According to HSE06 hybrid DFT, an interstitial H defect in the near-interface region of a SiO2/4H-SiC(11-20) stack (d = 2.2 Å from interface 1 into a-SiO2, bonding: 1 O (q = +1), 1 O (q = -1)) (remark: one site in one model; shallow levels aren't counted; includes a wider rearrangement of the stack; the defect moves or rebonds away from this site; the H stays a proton, with its electrons on the stack's own atoms; its depth differs with its charge) has an equilibrium defect charge at EF − EV = 0, referenced to the 4H-SiC valence band of 1 e and a q(EF = EC), 4H-SiC of -1 e.